At the r²SCAN level, Au6AlGe2 (C2/m) shows a plasma energy ħω_p of 5.65 eV, a Fermi-surface rms average of v<sub>F</sub> of 8.24 ×10⁵ m/s, a ρλ of 13.3 ×10⁻¹⁶ Ω m², a minimum unscreened plasma frequency of 5.33 eV, a plasma frequency along the direction where it is highest of 6.05 eV and a ρλ along the most favorable axis of 11.8 ×10⁻¹⁶ Ω m².
According to r²SCAN, LiBaTl<sub>4</sub> (Cmcm) has a shortest Li–Tl bond length of 2.82 angstrom, a minimum Tl–Tl interatomic distance of 3.05 angstrom and a shortest Ba–Tl bond length of 3.58 angstrom.
According to r²SCAN, ScHfIn (I4mm) has a ΔH<sub>f</sub> of -0.3 eV per atom.
At the r2SCAN+rVV10 level, Rb<sub>4</sub>Mg<sub>3</sub>Cl<sub>10</sub> (I4/mmm) shows a VB1–VB2 splitting of 0.00 eV.